* La6Ru2Sn (C2/m): r2SCAN theoretical energy band gap 0.0 eV
* PdGeF$_6$ (P-31c): HSE06 theoretical energy band gap 4.3 eV